Simulation summary

crystal  case  method  bond distance of the new H-C bond in the final state [angstrom]  bond distance of the new Ru-O bond in the final state [angstrom]
TiN(111), with a full layer of O in the places of the next N, and H on one O in three  reaction O-H* + Ru(chd)(CO)3 → O-Ru(CO)3(chd·H)* (Ru(chd)(CO)3 = tricarbonyl(1,3-cyclohexadiene)ruthenium), 0.93 nm² cell  r2SCAN+rVV10  1.10  2.18